First-principles data

According to G₀W₀@r2SCAN, with the vacuum from r2SCAN, the (0 1 0) face of monoclinic Ba2WO2N2 in P21/c has an ionization energy (G0W0) of 4.31 eV and an electron affinity χ at the G_0W_0 level of -0.30 eV.

According to r2SCAN+rVV10, BiSnNb2S4 in P-3m1 (no spin) has a V/N of 21.0 Å^3/atom.

At the r2SCAN level, monoclinic Ni5Pt4 in C2/m shows a D_calc of 15.14 g/cm³, a cohesive energy of the solid of 5.19 eV/atom and an electronic density of states at the Fermi level N(EF) of 0.592 per eV per atom.

At the r2SCAN level, the (100) surface of Sr2Ni2GeP in P21 (no spin) shows a WF of 3.02 eV.

According to r2SCAN, the (0 1 0) face of orthorhombic KNa2AuO2 in Ibam has a γ_surf of 0.56 J/m^2.

According to r2SCAN+rVV10, triclinic Y6Mg3O2N2Se6F2 in P-1 has a net magnetic moment μ of 0.00 μB per atom.

According to HISS, rhombohedral Be4BPS4 in R3m has a theoretical HISS band gap of 3.85 eV and a theoretical smallest vertical gap relative to the band gap Eg, both from HISS of 1.06 eV.

According to r2SCAN+rVV10, rhombohedral Ba3As14 in R-3m has a net magnetic moment μ of 0.00 μB per atom.

According to r2SCAN, rhombohedral Cs2NaYH3F3 in R3m has a V/N of 19.0 Å^3/atom.

At the r2SCAN level, tetragonal ZnBeTe2 in I-42d shows a net magnetic moment μ of 0.00 μB per atom.

At the HSE06 level, orthorhombic NaBaLaWO6 in Pnnn shows a theoretical direct band gap of 4.13 eV and a theoretical Eg^SOC of 4.05 eV.

At the HSE06 level, tetragonal BaNd2In2O7 in P42/mnm shows a heat of formation of -2.58 eV/atom.